isolated slab with 6 metal-atom layers built from bulk P21/c ZrO$_2$ in the (010) orientation, under +1.5% biaxial strain, clean surfaces by r2SCAN+rVV10 (remark: the same calculation in HSE06 missed its lab check; the k-mesh can miss a band edge) => ionisation energy I from bulk E$_v$ (mean of top and bottom faces) 8.04 eV
isolated slab with 6 metal-atom layers built from bulk P21/c HfO$_2$ in the (001) orientation, 1 O replaced by NH on each surface per 26 Å² cell by one-shot HSE06 on r2SCAN+rVV10 orbitals and geometries (remark: this method missed its lab check; sensitive to the arrangement of H; the k-mesh can miss a band edge) => ionisation energy I from bulk E$_v$ (mean of top and bottom faces) 7.50 eV
free-standing (001) slab of polar orthorhombic (Pca21) Hf$_{0.5}$Zr$_{0.5}$O$_2$ with 6 cation layers, polar axis c, Hf and Zr in alternate planes, with 2 × (OH⁻ added on the positive face and H⁺ added on the negative face) per 26 Å² cell, faces named by its polarization as cut by one-shot HSE06 on r2SCAN+rVV10 orbitals and geometries (remark: not checked against measurements; the film left that phase as it relaxed, and what it became depends on the search; sensitive to the arrangement of H; the k-mesh can miss a band edge) => ionization energy (IE) of the surface toward which the polarization points 7.96 eV, ionization energy of the negative polar surface 7.96 eV, electron affinity E$_{vac}$ − E$_C$ on the side with positive bound polarization charge 2.31 eV, EA (negative polar face) 2.31 eV, calculated energy band gap (counting any surface states) 5.65 eV